First-principles data

PET-OMat-S (machine-learned potential) predicts that PtCo3Fe2 [Cmmm] (+1.6% biaxial strain in the (100) plane) has a strain energy of 6.666 meV per atom and a mean in-plane stress (negative in compression) of 5.282 GPa.
DFT-PBE predicts that PbFe2SnO6 [R3] (+6.75% shear strain between [1-100] and [11-20]) has a calculated minimum direct energy gap of 0.414 eV.
PET-OMat-S (machine-learned potential) predicts that Ga6CrLaSc [F-43m] has an isotropic shear modulus μ (Hill approximation) of 13.88 GPa, a Young's modulus (Voigt–Reuss–Hill average) of 39.37 GPa, an elastic stiffness c11 of 165.7 GPa, an elastic stiffness c12 of 36.65 GPa and an elastic stiffness c44 of 0.87 GPa.
DFT-r2SCAN predicts that CuBO2 [P21/c] has a CBM effective mass of 1.19 m_e.
CHGNet 0.3.0 (machine-learned potential) predicts that C2Si [P3m1] (-1.2% biaxial strain in the (0001) plane) has a strain energy of 3.213 meV per atom and a mean in-plane stress (negative in compression) of -5.064 GPa.
DFT-PBEsol gives ZnCaCd2Mg2O6 [Cm] (remark: doubtful) an orientationally averaged electronic relative permittivity εr,∞ of 4.273 and a zero-frequency electronic refractive index (directional average) of 2.067.
DFT-r2SCAN predicts that AlB3N2P2 [Cm] has a lattice parameter a of 11.28 Å, a cell parameter along the b axis of 3.045 Å, a unit cell dimension c of 5.299 Å, a mass density of 3.075 g/cc, a mean nearest-neighbor separation of 1.749 Å and an angle between the a and c axes of the conventional cell of 117.5 deg.
revTPSS gives ordered Sn0.25Si0.75 [R-3m] a D(E) averaged from about 0.2 eV below to about 0.2 eV above EF of 0.512 states/eV per atom and an average Fermi velocity of 8.063 10⁵ m/s.
DFT-PBEsol gives sulvanite VCu3S4 an enthalpy of formation of -0.6 eV per atom.
MACE-MPA-0+D3(BJ) (machine-learned potential) predicts that Zr2TiS3Se3 [P3m1] has a V/N of 22 Å3/atom.
PET-MAD-S 1.6 (machine-learned potential) gives β-tritin tetranitride an elastic stiffness c44 of 31.28 GPa.
PET-OMat-S (machine-learned potential) gives Cr6C5 [C2/m] (remark: without LO-TO splitting) a top zone-centre optical mode of 850 cm-1.